{"formula": "SiO2", "sg": "P3221", "case": "Ca migration by the interstitial mechanism, α-quartz, charge +2", "xc": "HSE06", "migration barrier along [0 0 1] [eV]": 0.30}
{"formula": "TiAlO3", "sg": "P-1", "case": "random alloy", "xc": "r2SCAN+U", "site-averaged size of the atomic-sphere spin moment on titanium [Bohr magnetons]": 0.58}
{"formula": "4H-carborundum", "case": "complex formed by Cl on the C site and P on the C site (ClC–PC)", "xc": "HSE06", "remark": "Cl_C–P_C(+4) may not be converged", "total magnetic moment in charge state +4 [Bohr magnetons]": 0}
{"formula": "Sn2Ba4O", "sg": "P2_1/m", "case": "(010) facet, half a plane of Ba termination above Ba2Sn2O and 2 Ba", "xc": "r2SCAN", "outward displacement of the outermost Ba atoms relative to the slab centre [angstrom]": -0.28}